DFT results

Crystal & Symmetry & Functional & Volume [Å³/atom] \\
\hline
Ga8Te2Se3S3 & P3m1 & revPBE+D3(BJ) & 24 \\